Calculated properties

DD-PBE0 on HSE06 geometries run on wurtzite AlN (P63mc), vacancy of Al next to interstitial H, charge +1, spin 3/2, about Cs symmetry, nucleus: Al with 4 N at 1.87 to 1.88 Å, 1.88 Å from the atom with the most spin, mean of 2 alike, the lower in isotropic coupling's size of 2 such (remark: a state with opposed spins is lower; the ground state is unsure; the sign means little, as η is near 1) finished: quadrupole coupling eQVzz/h of ²⁷Al = -3.17 MHz
HSE run on theta-Al2O3, complex formed by an Al monovacancy and an O monovacancy (V_Al–V_O), charge +1, spin 1, on the Al site with 4 O at a mean 1.77 Å and the O site with 3 Al at a mean 1.83 Å, about C1 symmetry, nucleus: Al with 4 O at 1.75 to 1.79 Å, 3.41 Å from the atom with the most spin finished: quadrupole coupling eQVzz/h of ²⁷Al = -7.49 MHz, field-gradient asymmetry η = 0.28, net spin on the atom (in its Voronoi cell) = -0.003 electrons, net s spin on the atom (in its PAW sphere) = -0.002 electrons, net p spin on the atom (in its PAW sphere) = -0.003 electrons, net d spin on the atom (in its PAW sphere) = 0.001 electrons